HSE06 hybrid DFT gives Rb2PbF2Cl2 (space group I4/mmm) (lattice parameters set to Cs2PbF2Cl2 values) (remark: without LO-TO splitting) a maximum zone-center phonon frequency (no LO-TO splitting) of 177 cm⁻¹.